Task: estimate the DFT (r2SCAN) result for Ti6Co7 (space group R-3m).
Answer: shear modulus 66 GPa and modulus of elasticity in tension 174 GPa

Task: estimate the DFT (r2SCAN) result for Chevrel-phase PrMo₆S₈.
Answer: shear modulus 48 GPa and modulus of elasticity in tension 123 GPa

Q: What does DFT (r2SCAN) give for Hf₄O (space group Cmce, #64)?
A: The shear modulus is 84 GPa and the modulus of elasticity in tension is 211 GPa.

Q: What does DFT (r2SCAN) give for CuGeAsTe (space group Pmn2₁, #31)?
A: The shear modulus is 30 GPa and the modulus of elasticity in tension is 79 GPa.

Q: What does DFT (PBEsol) give for La3Ga (space group Pm-3m)?
A: The shear modulus is 22 GPa and the modulus of elasticity in tension is 56 GPa.

Task: estimate the DFT (r2SCAN) result for Fe₂TiAl (space group Fm3̄m, #225).
Answer: shear modulus 113 GPa and modulus of elasticity in tension 283 GPa

Task: estimate the r2SCAN+rVV10 result for Zr₂CoSi₂ (space group C2/m, #12).
Answer: shear modulus 108 GPa and modulus of elasticity in tension 266 GPa

Q: What does DFT (r2SCAN) give for V9Fe3Ga4 (space group P-43m)?
A: The shear modulus is 81 GPa and the modulus of elasticity in tension is 205 GPa.

Q: What does DFT (PBEsol) give for Hf24MnSi15 (space group Imm2)?
A: The shear modulus is 100 GPa and the modulus of elasticity in tension is 245 GPa.

Task: estimate the DFT (r2SCAN) result for AgScW₂O₈ (space group P2/c, #13).
Answer: shear modulus 49 GPa and modulus of elasticity in tension 131 GPa

Task: estimate the r2SCAN+rVV10 result for Y₂CuGe₃ (space group Fmmm, #69).
Answer: shear modulus 64 GPa and modulus of elasticity in tension 156 GPa

Task: estimate the DFT (r2SCAN) result for Mo₃Si₄ (space group I4/mmm, #139).
Answer: shear modulus 175 GPa and modulus of elasticity in tension 418 GPa

Task: estimate the DFT (r2SCAN) result for Ti₅AgSn₃ (space group P6₃/mcm, #193).
Answer: shear modulus 65 GPa and modulus of elasticity in tension 165 GPa

Q: What does r2SCAN+U give for FeCrTeO₆ (space group P4̄2₁m, #113)?
A: The shear modulus is 108 GPa and the modulus of elasticity in tension is 278 GPa.

Q: What does r2SCAN+rVV10 give for NaLi₂Bi (space group Fm3̄m, #225)?
A: The shear modulus is 23 GPa and the modulus of elasticity in tension is 54 GPa.

Q: What does DFT (r2SCAN) give for TaRhSi (space group Pnma, #62)?
A: The shear modulus is 131 GPa and the modulus of elasticity in tension is 336 GPa.

Q: What does DFT (LDA) give for rock-salt TiN (space group Fm-3m)?
A: The shear modulus is 214 GPa and the modulus of elasticity in tension is 525 GPa.
Measurements on TiN (Fm-3m) find a shear modulus of 173 GPa (Brillouin scattering) and a Young's modulus of 450 GPa (298 K).

Q: What does DFT (r2SCAN) give for LaAgCdP₂ (space group P3m1, #156)?
A: The shear modulus is 38 GPa and the modulus of elasticity in tension is 98 GPa.

Q: What does DFT (r2SCAN) give for Cu₄Zn (space group I4/m, #87)?
A: The shear modulus is 51 GPa and the modulus of elasticity in tension is 137 GPa.

Q: What does DFT (r2SCAN) give for Fe₃GaSn₂ (space group P6/mmm, #191)?
A: The shear modulus is 63 GPa and the modulus of elasticity in tension is 157 GPa.

Q: What does DFT (r2SCAN) give for LaBi₃Te₆ (space group R3m, #160)?
A: The shear modulus is 13 GPa and the modulus of elasticity in tension is 33 GPa.

Task: estimate the r2SCAN+rVV10 result for Mg₃CdS₄ (space group Pm3̄m, #221).
Answer: shear modulus 52 GPa and modulus of elasticity in tension 129 GPa

Q: What does r2SCAN+rVV10 give for Na₃AlP₂ (space group Ibam, #72)?
A: The shear modulus is 18 GPa and the modulus of elasticity in tension is 45 GPa.

Q: What does DFT (r2SCAN) give for Li₃Cu₁₃ (space group Amm2, #38)?
A: The shear modulus is 44 GPa and the modulus of elasticity in tension is 117 GPa.